Calculations on the reaction Hf(MeCp)2Me2 → Hf(MeCp)Me2* + MeCp* (Hf(MeCp)2Me2 = dimethylbis(methylcyclopentadienyl)hafnium) on clean TiN(100) (cell footprint 1.78 nm², gas pressure set to 10 Pa) with transition-state theory on rev-vdW-DF2//r2SCAN+rVV10 (remark: this method missed its lab check on sticking probabilities; the product can fall back, so it assumes a further step that takes 1 s; with estimated vibrations) yield a log10(r_net / s⁻¹) per site at 150 °C, competing reactions neglected of -8.5, a log10(r_net / s⁻¹) per site at 250 °C, competing reactions neglected of -9.8, a log10(r_net / s⁻¹) per site at 350 °C, competing reactions neglected of -10.7 and a log10(r_net / s⁻¹) per site at 450 °C, competing reactions neglected of -11.4.
With transition-state theory on HSE06-D3(BJ)//r2SCAN+rVV10, we obtain for the reaction [C7H18NO2Si]* + Ru(tmm)(CO)3 → [C7H18NO2Si]Ru(tmm)(CO)2* + CO (Ru(tmm)(CO)3 = tricarbonyl(trimethylenemethane)ruthenium) at a full inhibitor layer of (3-aminopropyl)triethoxysilane (bound by APTES + H* → SiC7H18NO2* + C2H6O; 0.7 per nm²) on methyl-functionalized amorphous SiO2 (model of SiOCH) with 2.8 Si-CH3/nm² and 1.4 OH/nm² (cell footprint 1.45 nm², gas pressure set to 10 Pa) (remark: not checked against measurements; an unconfirmed saddle; one patch of a glass that a learned potential made; the slab may have a lower form; with estimated vibrations) a log10(r_net / s⁻¹) per site at 150 °C, competing reactions neglected of -16.1, a log10(r_net / s⁻¹) per site at 250 °C, competing reactions neglected of -13.2 and a log10(r_net / s⁻¹) per site at 350 °C, competing reactions neglected of -11.1.
With transition-state theory on optB88-vdW//r2SCAN+rVV10, we obtain for the reaction C2H6ClOSi* + H* → C2H7ClOSi at a full inhibitor layer of dichlorodimethylsilane (bound by SiMe2Cl2 + H* → SiC2H6Cl* + HCl; 3.3 per nm²) on amorphous HfO2 film surface with an areal OH density of 6.7/nm² (surface cell area 1.19 nm²) (remark: r2SCAN+rVV10 missed its lab check on layers' densities and losses; one patch of a glass that a learned potential made; the loss may only thin the layer; the saddle may be that of another motion) a log10(r_net / s⁻¹) per site at 150 °C, competing reactions neglected of 2.8, a log10(r_net / s⁻¹) per site at 250 °C, competing reactions neglected of 6.0, a log10(r_net / s⁻¹) per site at 350 °C, competing reactions neglected of 8.1 and a log10(r_net / s⁻¹) per site at 450 °C, competing reactions neglected of 9.4.
Calculations on the reaction [C4H9S]* + ZrCl4 → Cl* + [C4H9S]ZrCl3 at a full inhibitor layer of butanethiol (bound by BuSH → C4H9S* + ½ H2; 6.1 per nm²) on bare tungsten(110) (cell footprint 1.48 nm², gas pressure set to 10 Pa) with transition-state theory on optB88-vdW//r2SCAN+rVV10 (remark: not checked against measurements; from a constrained structure, not a true saddle; the final products' energy is unknown; the top may be a constrained point on the way into the layer; with estimated vibrations) yield a log10(r_net / s⁻¹) per site at 150 °C, competing reactions neglected of -44.1, a log10(r_net / s⁻¹) per site at 250 °C, competing reactions neglected of -35.7 and a log10(r_net / s⁻¹) per site at 350 °C, competing reactions neglected of -30.0.